Calculated properties

formula & space group & system & functional & remark & result \\
\hline
CaMgP2O7 (calcium magnesium pyrophosphate) & P-1, no. 2 & oxygen self-interstitial & DFT-HSE06 & - & E(2+/0) - E_VBM 0.78 eV; E_CBM - E(2+/0) 6.44 eV; E(0/1−) - E_VBM 2.89 eV; E_CBM - E(0/1−) 4.33 eV; E(1−/2−) - E_VBM 2.96 eV; E_CBM - E(1−/2−) 4.26 eV \\
β-silicon nitride & - & carbon substituting for nitrogen complexed with magnesium substituting for silicon & DFT-r2SCAN & C_N–Mg_Si can rearrange into a lower defect & relative energy of the most stable configuration found at 3.11 Å separation (q = -3, closest pair set to zero) -1.23 eV; relative energy of the most stable configuration found at 3.3 Å separation (q = -3, closest pair set to zero) -1.23 eV; relative energy of the most stable configuration found at 3.38 Å separation (q = -3, closest pair set to zero) -1.17 eV; relative energy of the most stable configuration found at 3.58 Å separation (q = -3, closest pair set to zero) -1.16 eV \\
ordered Ga0.25Al0.75N & Pmn21, no. 31 & nitrogen antisite on the gallium site & r2SCAN with HSE06 band edges & - & no. of unpaired electrons for defect charge +2 0.00; no. of unpaired electrons for defect charge +1 1; no. of unpaired electrons for defect charge 0 0.00; no. of unpaired electrons for defect charge -1 1; no. of unpaired electrons for defect charge -2 0.00; no. of unpaired electrons for defect charge -3 1 \\
CuAlTe2 (copper aluminum ditelluride) & I-42d, no. 122 & vacant copper site & r2SCAN+rVV10 with HSE06 band edges & - & E(0/1−) - E_VBM 0.06 eV; E_CBM - E(0/1−) 2.21 eV \\
BaIn2O4 & P21/m, no. 11 & vacant oxygen site, 2e site (0.64, 0.25, 0.07) & r2SCAN with HSE06 band edges & further charges may be stable & 0–0 transition energy for hole capture starting from charge state +1 2.62 eV; E_rel (h⁺ capture at q = +1) 0.90 eV; avg. phonon energy (h⁺ capture at q = +1) 45 meV; S (Huang–Rhys, lower bound) for h⁺ capture at q = +1 20.2; classical hole capture barrier (q = +1) 0.83 eV; peak emission energy Eem for hole capture at charge +1 (if radiative) 1.73 eV \\
BaGe2P2 & P42mc, no. 105 & oxygen substituting for phosphorus & r2SCAN with HSE06 band edges & - & E(1+/1−) - E_VBM 0.90 eV; E_CBM - E(1+/1−) 0.36 eV \\
ZnSe (zinc selenide) & - & chlorine substituting for selenium complexed with a vacant zinc site & DFT-r2SCAN & - & metastable E(0/1−) - E_VBM 0.19 eV \\
La5AgZn4 & P4/mmm & (100) surface, ending in AgZn (out of AgZn4) over 5 La and, on the other side, ending in 3 Zn (out of AgZn4) over 5 La & DFT-r2SCAN & - & mean specific surface energy 1.08 J/m2; mean surface stress (fxx + fyy)/2 (tension positive) 0.4 N/m \\
GaAs (gallium arsenide) & - & vacant arsenic site & DFT-HSE06 & v_As can rearrange into a lower defect; shallow levels aren't counted & maximum stable defect charge q 3 e; most negative stable charge state -1 e \\
Ba2VS4(001) surface & P21/m, no. 11 & outermost layer Ba, subsurface S & r2SCAN+rVV10 & - & work function φ 2.77 eV \\
Ag2SnTe2S & Cmc21 & S vacancy & r2SCAN+rVV10 with HSE06 band edges & further charges may be stable & E(1−/2−) - E_VBM 0.21 eV; E_CBM - E(1−/2−) 0.38 eV \\
diamond-cubic carbon & - & Hf_{i} migration, q = 0 & RPA+ on HSE06's orbitals & In earlier runs, with the minimum in another orientation, r2SCAN's value in the smaller cell differed from the larger cell's by 0.27 eV & Em (3D) 3.33 eV \\
perovskite FeTiO3 & Pnma & (110) surface, ending in Fe over O and O & r2SCAN+U & - & half the trace of the surface stress tensor (tensile positive) -0.5 N/m \\
ScZr5N4(20-1) surface & C2/m, no. 12 & outermost layer a half layer of Zr, subsurface Zr and 2 N & DFT-r2SCAN & - & half the trace of the surface stress tensor (tensile positive) 1.5 N/m \\
LiMg2InSe4 & Pmn21, no. 31 & interstitial hydrogen atom & r2SCAN+rVV10 with HSE06 band edges & - & E(1+/1−) - E_VBM 2.00 eV; E_CBM - E(1+/1−) 1.10 eV \\
Chevrel-type CdMo6S8(10-11) surface & - & outermost layer a half layer of Cd, subsurface S & DFT-r2SCAN & - & work function φ 5.14 eV \\